First-principles data

Compound & Method & Calculated maximum gap around the Fermi energy [eV] & Calculated ε(lowest unoccupied) − ε(highest occupied) [eV] \\
\hline
two-layer pseudowollastonite (CaSiO₃) & GW (G0W0@HSE06) & 7.761 & 7.761 \\